[DFT (PBEsol)] RhCu4Zn5 (P4/mmm), (110) surface, 6.3 Å film: electronic density of states near the Fermi level (within about 0.2 eV) = 0.362 states/eV per atom